A (001) slab of tetragonal Al2Ti in I41/amd, no. 141 (17.9 Å thick film) was studied in DFT (LDA), where its average nearest-neighbor distance equals 2.685 Å, its slab thickness between the outermost nuclei equals 16.13 Å and its shortest interatomic distance equals 2.643 Å.
Within DFT-PBE, an isolated sheet of Sb4Te5S is found to have an average nearest-neighbor distance of 2.829 Å, a geometric thickness (center to center of the outermost atoms) of 6.414 Å, an a of 8.443 Å, a b of 10.82 Å, an average bond length from Te to its 3 closest atoms of 3.037 Å and an average bond length from S to its 3 closest atoms of 2.700 Å.
Within DFT-PBE, a (10-10) slab of Ti (thickness ~13 Å, Co replacing the outermost Ti atoms) is found to have an average nearest-neighbor distance of 2.596 Å, a geometric thickness (center to center of the outermost atoms) of 9.357 Å and a distance from a substituted site to the nearest host atom in the film of 2.305 Å.
A (010) slab of rhombohedral SnGeSeTe in R3m, no. 160 (8.4 Å thick film) was studied in DFT-PBEsol, where its average nearest-neighbor distance equals 2.678 Å, its slab thickness between the outermost nuclei equals 6.445 Å and its shortest interatomic distance equals 2.583 Å.
Within DFT-PBEsol, the (001) surface of Ta2B in Pbcn (5.6 Å film) is found to have an average nearest-neighbor distance of 2.219 Å, a slab thickness between the outermost nuclei of 3.409 Å and a shortest interatomic distance of 2.203 Å.
The (11-20) surface of In2NSb in R3m (7.8 Å film) was studied in DFT-PBEsol, where its average nearest-neighbor distance equals 2.306 Å, its slab thickness between the outermost nuclei equals 7.500 Å and its shortest interatomic distance equals 2.096 Å.
Within DFT (r2SCAN), the (100) surface of SiO2 in I41/amd (3.5 Å film) is found to have an average nearest-neighbor distance of 1.679 Å, a slab thickness between the outermost nuclei of 2.216 Å and a shortest interatomic distance of 1.659 Å.
Within DFT-PBEsol, a (001) slab of orthorhombic BiZn in Pbca, no. 61 (4.1 Å thick film) is found to have an average nearest-neighbor distance of 2.595 Å, a slab thickness between the outermost nuclei of 2.351 Å and a shortest interatomic distance of 2.537 Å.
Within PBE+D3(BJ), an isolated sheet of 2H-TaS2 (3-layer) is found to have an average nearest-neighbor distance of 2.468 Å, a geometric thickness (center to center of the outermost atoms) of 15.19 Å and a mean layer spacing of 6.024 Å.
Within PBE+D3(BJ), a sheet of WMo2S2Se4 in Cm (2 layers) is found to have an average nearest-neighbor distance of 2.471 Å, a geometric thickness (center to center of the outermost atoms) of 9.668 Å and a mean layer spacing of 6.282 Å.
Within DFT-PBE, a (100) slab of tetragonal NbTiO4 in I-4m2, no. 119 (3.9 Å thick film) is found to have an average nearest-neighbor distance of 1.879 Å, a slab thickness between the outermost nuclei of 2.331 Å and a shortest interatomic distance of 1.808 Å.
A (11-20) slab of trigonal CuCo2 in P-3m1, no. 164 (4.9 Å thick film) was studied in DFT-PBEsol, where its average nearest-neighbor distance equals 2.349 Å, its slab thickness between the outermost nuclei equals 3.642 Å and its shortest interatomic distance equals 2.312 Å.
Within DFT-PBEsol, the (111) surface of PbF2 in Fm-3m (13.6 Å film) (remark: doubtful) is found to have an average nearest-neighbor distance of 2.467 Å and a shortest interatomic distance of 2.436 Å.
Within DFT-PBE, the (001) surface of rutile MoO2 in P42/mnm (8.0 Å film) is found to have an average nearest-neighbor distance of 1.917 Å, a slab thickness between the outermost nuclei of 6.007 Å and a shortest interatomic distance of 1.889 Å.
Within DFT-PBE, the (110) surface of CdHgSe2 in Pmn21 (11.4 Å film) is found to have an average nearest-neighbor distance of 2.634 Å, a slab thickness between the outermost nuclei of 9.395 Å and a shortest interatomic distance of 2.564 Å.
A (0001) slab of ilmenite TiMgO3 (13.9 Å thick film) was studied in DFT (r2SCAN), where its average nearest-neighbor distance equals 1.891 Å, its slab thickness between the outermost nuclei equals 12.04 Å and its shortest interatomic distance equals 1.840 Å.
Within DFT-PBE, a (100) slab of orthorhombic Pt2GeSi in Pmn21, no. 31 (7.3 Å thick film) is found to have an average nearest-neighbor distance of 2.427 Å, a slab thickness between the outermost nuclei of 5.857 Å and a shortest interatomic distance of 2.365 Å.
Within DFT-PBE, a (11-20) slab of rhombohedral TiZrCS in R3m, no. 160 (6.7 Å thick film) is found to have an average nearest-neighbor distance of 2.214 Å, a slab thickness between the outermost nuclei of 5.501 Å and a shortest interatomic distance of 2.077 Å.
Within DFT-PBE, the (110) surface of B2 CoFe in Pm-3m (12.1 Å film) is found to have an average nearest-neighbor distance of 2.431 Å, a slab thickness between the outermost nuclei of 10.11 Å and a shortest interatomic distance of 2.365 Å.
Within DFT-PBEsol, a (110) slab of chalcopyrite MgSiN2 (8.1 Å thick film) is found to have an average nearest-neighbor distance of 1.792 Å, a slab thickness between the outermost nuclei of 6.918 Å and a shortest interatomic distance of 1.642 Å.
A (001) slab of monoclinic Co2Fe2Mn in C2/m, no. 12 (9.1 Å thick film) was studied in DFT-PBE, where its average nearest-neighbor distance equals 2.403 Å, its slab thickness between the outermost nuclei equals 7.884 Å and its shortest interatomic distance equals 2.351 Å.
A (010) slab of monoclinic BiSbSeTe2 in Cm, no. 8 (6.4 Å thick film) was studied in DFT-PBEsol, where its average nearest-neighbor distance equals 2.764 Å, its slab thickness between the outermost nuclei equals 4.874 Å and its shortest interatomic distance equals 2.514 Å.
A (100) slab of orthorhombic GaInPAs in Pmn21, no. 31 (6.2 Å thick film) was studied in DFT-PBE, where its average nearest-neighbor distance equals 2.441 Å, its slab thickness between the outermost nuclei equals 4.626 Å and its shortest interatomic distance equals 2.337 Å.
Within DFT-PBEsol, a (10-10) slab of epsilon-TaN in P-62m, no. 189 (7.5 Å thick film) is found to have an average nearest-neighbor distance of 2.078 Å, a slab thickness between the outermost nuclei of 5.595 Å and a shortest interatomic distance of 2.045 Å.